Computed values

Crystal, Theory, Remark, Result
a-B20H40N30Si10 (1.727 g/cc), r²SCAN+rVV10, a learned potential made the glass, harmonic heat capacity (100 K) 0.311 J/(g K); harmonic heat capacity (150 K) 0.498 J/(g K); harmonic heat capacity (200 K) 0.685 J/(g K); harmonic heat capacity (250 K) 0.868 J/(g K); harmonic heat capacity (300 K) 1.04 J/(g K); harmonic heat capacity (400 K) 1.34 J/(g K)
a-(ZrO2)0.919(Ta2O5)0.049(La2O3)0.032, r²SCAN+rVV10, a learned potential made the glass, harmonic heat capacity (500 K) 0.501 J/(g K); harmonic heat capacity (600 K) 0.517 J/(g K)
Co80Hf7B13 metallic glass (at.%), r2SCAN, a learned potential made the glass, harmonic heat capacity (100 K) 0.205 J/(g K); harmonic heat capacity (150 K) 0.279 J/(g K); harmonic heat capacity (200 K) 0.320 J/(g K); harmonic heat capacity (250 K) 0.346 J/(g K); harmonic heat capacity (300 K) 0.362 J/(g K); harmonic heat capacity (400 K) 0.380 J/(g K)
a-(SiO2)0.64(MgO)0.36, r²SCAN+rVV10, a learned potential made the glass, harmonic heat capacity (500 K) 1.01 J/(g K); harmonic heat capacity (600 K) 1.06 J/(g K)